1. CuYbSb2 (P4/nmm, #129): r²SCAN+D4 (remark: doubtful: it includes the strain energy of another functional's geometry) formation energy -0.62 eV per atom
2. Mo4S3Se2Te3 (Pm), neutral S-on-Te antisite (site 3 of 3), 24-atom cell: TM computed largest energy gap near the Fermi level 0.766 eV, computed HOMO-LUMO energy gap ΔEHL 0.766 eV